According to Boltzmann equation in r2SCAN+rVV10, Ga5P3Se3 in #9 (temperature: 300, grain: 20) has a mean lattice thermal conductivity at 300 K by the Boltzmann equation in r2SCAN of 9.49 W/(m K), a lattice thermal conductivity in its worst direction at 300 K by the Boltzmann equation in r2SCAN of 5.84 W/(m K), a ratio of the best direction's lattice thermal conductivity to the worst's at 300 K by the Boltzmann equation in r2SCAN of 2.00, a mean width of the phonons, as a share of their frequency, at 300 K by the Boltzmann equation in r2SCAN of 0.67 %, a share of the lattice thermal conductivity that is tunnelling between modes at 300 K by the Boltzmann equation in r2SCAN of 1.42 % and a mean lattice thermal conductivity in r2SCAN with dispersion forces at 300 K in grains of 20 nm of 1.895 W/(m K).

According to Boltzmann equation in r2SCAN, GaHg2CuS4 in #121 (temperature: 300) has a mean lattice thermal conductivity at 300 K by the Boltzmann equation in r2SCAN of 1.10 W/(m K), a lattice thermal conductivity in r2SCAN at 300 K in the worst direction of 0.66 W/(m K), a ratio of the lattice thermal conductivity in r2SCAN at 300 K in the best direction to that in the worst of 1.98, a mean width of the phonons, as a share of their frequency, in r2SCAN at 300 K of 5.2 % and a share of the lattice thermal conductivity that is tunnelling between modes at 300 K by the Boltzmann equation in r2SCAN of 12.95 %.

At the Boltzmann equation in r2SCAN level, InBa2O3Cl in #129 (temperature: 300) shows a mean lattice thermal conductivity at 300 K by the Boltzmann equation in r2SCAN of 2.15 W/(m K), a lattice thermal conductivity in its worst direction at 300 K by the Boltzmann equation in r2SCAN of 0.93 W/(m K), a ratio of the best direction's lattice thermal conductivity to the worst's at 300 K by the Boltzmann equation in r2SCAN of 2.95, a mean width of the phonons, as a share of their frequency, at 300 K by the Boltzmann equation in r2SCAN of 4.99 % and a share of the lattice thermal conductivity that is tunnelling between modes at 300 K by the Boltzmann equation in r2SCAN of 12.51 %.

At the Boltzmann equation in r2SCAN level, MgZnS2 in Pna21 (temperature: 300, grain: 20) shows a mean lattice thermal conductivity at 300 K by the Boltzmann equation in r2SCAN of 12.61 W/(m K), a lattice thermal conductivity in its worst direction at 300 K by the Boltzmann equation in r2SCAN of 11.72 W/(m K), a ratio of the best direction's lattice thermal conductivity to the worst's at 300 K by the Boltzmann equation in r2SCAN of 1.17, a mean width of the phonons, as a share of their frequency, at 300 K by the Boltzmann equation in r2SCAN of 1.04 %, a share of the lattice thermal conductivity that is tunnelling between modes at 300 K by the Boltzmann equation in r2SCAN of 1.34 % and a mean lattice thermal conductivity in r2SCAN at 300 K in grains of 20 nm of 2.87 W/(m K).